1. La2Sr2O5 (C2/c, #15), (001) facet: r2SCAN surface energy γ 0.81 J m⁻²
2. Cu2Sr4O7 (P2_1/c, #14), (101) facet: r²SCAN+U surface energy γ 0.91 J m⁻²
3. TiTe4 (P4/mcc, #124), (210) facet: r²SCAN+rVV10 surface energy γ 0.38 J m⁻²
4. W2Sr3O9 (C2/c, #15), (111) facet: r2SCAN surface energy γ 0.73 J m⁻²
5. InMg2PN4 (Pmn2_1, #31), (110) facet: r2SCAN surface energy γ 1.55 J m⁻²
6. CaCdSi2P4 (I-4), (110) surface: r2SCAN surface energy γ 0.74 J m⁻²
7. Sr5Si7 (P-62m), (0001) surface: r²SCAN+rVV10 surface energy γ 0.79 J m⁻²
8. GaBaF5 (P2_12_12_1, #19), (001) facet: r2SCAN surface energy γ 0.37 J m⁻²
9. iridarsenite (IrAs2), (010) facet: r2SCAN surface energy γ 1.50 J m⁻²
10. P4O7S (P-1, #2), (-111) facet: r²SCAN+rVV10 surface energy γ 0.17 J m⁻²
11. GaInMgO4 (P4_122, #91), (111) facet: r2SCAN (remark: may be polar) surface energy γ 1.62 J m⁻²
12. Ni8MnMg3 (R3m, #160), (01-18) facet: r2SCAN surface energy γ 1.91 J m⁻²
13. Bi2Sr3O (Cmcm, #63), (110) facet: r²SCAN+rVV10 surface energy γ 0.65 J m⁻²
14. CdMg4Se5 (I-4, #82), (210) facet: r²SCAN+rVV10 surface energy γ 0.60 J m⁻²
15. Fe5Mn5Si6 (Amm2, #38), (100) facet: r2SCAN surface energy γ 1.86 J m⁻²
16. Fe9ZnGe2 (P4/mmm), (100) surface: r2SCAN surface energy γ 2.10 J m⁻²
17. MoLi5O5 (C2/m, #12), (010) facet: r2SCAN surface energy γ 0.73 J m⁻²
18. Rh2NiErB (P4/mmm, #123), (001) facet, spin polarisation off: r2SCAN surface energy γ 2.31 J m⁻²
19. AsS2 (P2_1, #4), (12-1) facet: r²SCAN+rVV10 surface energy γ 0.24 J m⁻²
20. Al10Fe2Th (Cmcm, #63), (021) facet: r2SCAN surface energy γ 1.43 J m⁻²
21. Ni16Nb6Si7 G phase, (210) facet, spin polarisation off: r2SCAN surface energy γ 2.73 J m⁻²
22. In2ZnS4 (R3m, #160), (0001) facet: r²SCAN+rVV10 (remark: may be polar) surface energy γ 0.34 J m⁻²
23. ThBa2Se4 (Pbam, #55), (111) facet: r²SCAN+rVV10 surface energy γ 0.64 J m⁻²
24. Li2OHI (Pnma, #62), (211) facet: r²SCAN+rVV10 surface energy γ 0.29 J m⁻²
25. Sr2P2Se6 (P2_1/c, #14), (010) facet: r²SCAN+rVV10 surface energy γ 0.47 J m⁻²
26. CaFe2O4-type Ru2NaO4, (100) facet: r2SCAN surface energy γ 1.14 J m⁻²
27. BaInO3 (Pm-3m), (100) surface: r2SCAN surface energy γ 0.95 J m⁻²
28. Ir3Y (R-3m, #166), (0001) facet: r2SCAN surface energy γ 2.18 J m⁻²
29. rhombohedral TiCdO3, (10-17) facet: r2SCAN surface energy γ 0.90 J m⁻²
30. Cd(H2PO2)2 (C2/c), (201) surface: r²SCAN+rVV10 surface energy γ 0.26 J m⁻²
31. Ru3Ba2O8 (C2/m, #12), (100) facet: r2SCAN surface energy γ 0.72 J m⁻²
32. TiHf2O6 (P2_1/c, #14), (001) facet: r2SCAN surface energy γ 1.40 J m⁻²